thermal ALD of RhAl on Al/Rh-terminated RhAl(110) from [RhCl(PF3)2]2, then AlH(CH3)2 (doses: 10 Pa for 2 s then 100 Pa for 10 s, with 5 s purges) was studied in a mean-field microkinetic model on optB88-vdW//rev-vdW-DF2 (worse than guessing on published processes) (remark: this model missed its lab check; growth from the precursor alone may be false; growth, with solid C favoured; the co-reactant alone keeps depositing its own metal; the cycles swing, perhaps falsely, and their mean is taken), where its net Al GPC at 300 °C equals 26 atoms/nm² and its net Rh GPC at 300 °C equals 27 atoms/nm².

Within a mean-field microkinetic model on rev-vdW-DF2 (worse than guessing on published processes), thermal-mode ALD of Al$_{3}$Ti, step 1 TiCl$_{4}$, step 2 AlH(CH$_{3}$)$_{2}$, on the Al-terminated Al$_{3}$Ti(110) growth surface (doses: 10 Pa for 2 s then 100 Pa for 10 s, with 5 s purges) (remark: this model missed its lab check; saturation is unsure, as dense layers rebuild the surface; the cycles deposit an excess of the co-reactant's metal, off the film's composition, with solid C favoured; the co-reactant alone keeps depositing its own metal; the outcome rests on a by-product's vapour pressure, which is very unsure) is found to have a net Al GPC at 200 °C of 14000 atoms/nm² and a net Ti GPC at 200 °C of 5.3 atoms/nm².

thermal ALD of RuAl on Al-terminated RuAl(100) from RuCp2, then Al(CH3)3, then H2 (doses: 10 Pa for 2 s then 100 Pa for 10 s then 100 Pa for 10 s, with 5 s purges) was studied in a mean-field microkinetic model on r2SCAN+rVV10//rev-vdW-DF2 (worse than guessing on published processes) (remark: this model missed its lab check; the model has no sink for the precursor's carbon, so any that stays limits growth; the cycles deposit an excess of the co-reactant's metal, with solid C favoured; the co-reactant alone keeps depositing its own metal), where its net Al GPC at 400 °C equals 67 atoms/nm² and its net Ru GPC at 400 °C equals 0.054 atoms/nm².

thermal ALD of Al3Sc on Al/Sc-terminated Al3Sc(111) from Sc(acac)3, then Al(C2H5)3 (doses: 10 Pa for 2 s then 100 Pa for 10 s, with 5 s purges, acac: acetylacetonate) was studied in a mean-field microkinetic model on rev-vdW-DF2 (worse than guessing on published processes) (remark: this model missed its lab check; the model has no sink for the precursor's carbon, so any that stays limits growth; no growth of Al3Sc, with solid Sc2O3 favoured; that may be false, as this functional puts deposition too far uphill), where its net Al GPC at 100 °C equals 0.00 atoms/nm² and its net Sc GPC at 100 °C equals 0.00 atoms/nm².

thermal ALD of CuAl2 on Al-terminated θ-CuAl2(001) from [CuCl]3, then AlCl3, then H2 (doses: 10 Pa for 2 s then 100 Pa for 10 s then 100 Pa for 10 s, with 5 s purges) was studied in a mean-field microkinetic model on r2SCAN+rVV10//rev-vdW-DF2 (worse than guessing on published processes) (remark: this model missed its lab check; growth from the precursor alone may be false; saturation is unsure, as dense layers rebuild the surface; no growth of CuAl2; that may be false, as this functional puts deposition too far uphill), where its net Al GPC at 100 °C equals 0.00 atoms/nm², its net Cu GPC at 100 °C equals 0.00 atoms/nm², its net Al GPC at 200 °C equals 0.00 atoms/nm² and its net Cu GPC at 200 °C equals 0.017 atoms/nm².

Within a mean-field microkinetic model on optB88-vdW//rev-vdW-DF2 (worse than guessing on published processes), thermal ALD of CoAl on Al/Co-terminated CoAl(110) from Co(EtCp)2, then AlCl3, then H2 (doses: 10 Pa for 2 s then 100 Pa for 10 s then 100 Pa for 10 s, with 5 s purges) (remark: this model missed its lab check; the model has no sink for the precursor's carbon, so any that stays limits growth; self-limited growth, off the film's composition, with solid C favoured) is found to have a net Al GPC at 400 °C of 0.043 atoms/nm² and a net Co GPC at 400 °C of 0.41 atoms/nm².